Simulation summary

Within r²SCAN, a Ga atom (bonded to 4 O; 3.61 Å from the defect) at an O vacancy holding one H (charge -1; as H on metal; the missing O was bonded to 1 In and 2 Ga; nearest metals Ga at 1.3 Å, Ga at 1.8 Å, In at 2.4 Å, Ga at 3.1 Å and Ga at 3.6 Å) in amorphous oxide of In and Ga in the atomic ratio 1:5 (remark: such values missed their lab check; a learned potential made the glass; the structure isn't a minimum in HSE06; it may ionize in a larger cell; metals trap two of the electrons, and in HSE06 such forms are almost never as stable as charge +1) is found to have a ⁷¹Ga quadrupolar coupling constant C_Q of 12.0 MHz and an asymmetry parameter of the nuclear quadrupole interaction of 0.60. Within r²SCAN, a Ga atom (bonded to 5 O at 1.86 to 2.04 Å) (the higher in coupling of 2 such) in amorphous oxide of Ga and Zn in the atomic ratio 5:1 (defect-free quenched configuration #8) (remark: such values missed their lab check; a learned potential made the glass) is found to have a ⁷¹Ga quadrupolar coupling constant C_Q of 12.2 MHz and an asymmetry parameter of the nuclear quadrupole interaction of 0.75. Within r²SCAN, a Ga atom (bonded to 5 O; 2.31 Å from the defect) at interstitial H (charge +1; as a hydroxyl; nearest metals Ga at 2.3 Å, In at 2.4 Å, In at 2.6 Å, Ga at 2.7 Å and In at 2.9 Å) in amorphous oxide of In and Ga in the atomic ratio 1:2 (remark: such values missed their lab check; a learned potential made the glass) is found to have a ⁷¹Ga quadrupolar coupling constant C_Q of -15.2 MHz and an asymmetry parameter of the nuclear quadrupole interaction of 0.86. Within HSE06 on r2SCAN geometries, a Ga atom (bonded to 5 O at 1.88 to 1.96 Å) in Ga₂O₃ in the amorphous state (defect-free quenched configuration #6) (remark: such values missed their lab check; a learned potential made the glass) is found to have a ⁷¹Ga quadrupolar coupling constant C_Q of 19.8 MHz. A Ga atom (bonded to 4 O at 1.81 to 1.96 Å) (the lower in coupling of 2 such) in amorphous oxide of Ga and Zn in the atomic ratio 2:1 (defect-free quenched configuration #4) was studied in r²SCAN (remark: such values missed their lab check; a learned potential made the glass), where its ⁷¹Ga quadrupolar coupling constant C_Q equals 19.8 MHz and its asymmetry parameter of the nuclear quadrupole interaction equals 0.09. A Ga atom (bonded to 4 O; 3.96 Å from the defect) at interstitial H (charge +1; as a hydroxyl; nearest metals Zn at 2.3 Å, Zn at 2.4 Å, Ga at 2.4 Å, Ga at 2.5 Å and In at 3.0 Å) in amorphous 2:3:1 indium-gallium-zinc oxide was studied in HSE06 on r2SCAN geometries (remark: such values missed their lab check; a learned potential made the glass), where its ⁷¹Ga quadrupolar coupling constant C_Q equals 22.3 MHz. Within LAK on r2SCAN geometries, a Ga atom (bonded to 5 O; 2.63 Å from the defect) at interstitial H (charge +1; as a hydroxyl; nearest metals Ga at 2.5 Å, Ga at 2.6 Å, Ga at 2.6 Å, Ga at 3.1 Å and Ga at 3.2 Å) in amorphous 1:4:1 indium-gallium-zinc oxide (remark: such values missed their lab check; a learned potential made the glass) is found to have a ⁷¹Ga quadrupolar coupling constant C_Q of 22.0 MHz.